DFT results

BaMoAsO6 (P312) was studied in GGA-PBEsol (remark: doubtful), where its formation energy from the elements equals -2.06 eV atom⁻¹. Within GGA-PBEsol, half-Heusler ZrIrAs (F-43m) is found to have a formation energy from the elements of -0.92 eV atom⁻¹. Within optB86b-vdW, Li₂TiO₃ (Cmmm) is found to have a formation energy from the elements of -2.82 eV atom⁻¹. In the lab, Li2TiO3 (A) shows a formation enthalpy of -1670.7 kJ/mol (298 K). Within PET-OMat-S (machine-learned potential), LaPtSiN (P4/nmm) is found to have a formation energy from the elements of -1.26 eV atom⁻¹. Hf₂MoIn (P4/mmm) was studied in optB86b-vdW, where its formation energy from the elements equals -0.23 eV atom⁻¹. La₃P₂Te (Immm) was studied in r²SCAN, where its formation energy from the elements equals -1.86 eV atom⁻¹. ilmenite-type ZnTiO3 (R-3) was studied in HSE06, where its formation energy from the elements equals -2.54 eV atom⁻¹. Experiment gives it a formation enthalpy of -309.1 kcal/mol (298 K). Within LDA, BaGeTeO6 (P-6c2) (remark: doubtful: it includes the strain energy of another functional's geometry) is found to have a formation energy from the elements of -2.19 eV atom⁻¹. Within GGA-PBEsol, PbSiS₄ (I4̄) is found to have a formation energy from the elements of -0.33 eV atom⁻¹. ZrTiAg (P4/mmm) was studied in optB86b-vdW, where its formation energy from the elements equals -0.07 eV atom⁻¹. Ta2NiSi2 (Immm) was studied in r²SCAN, where its formation energy from the elements equals -0.69 eV atom⁻¹. ordered In₀.₂Ga₀.₈P (R3m) was studied in HSE06, where its formation energy from the elements equals -0.46 eV atom⁻¹.